{"formula": "Ga2GeO5", "sg": "Pnnm", "xc": "r2SCAN", "median optical transition energy E_med [eV]": 10.83}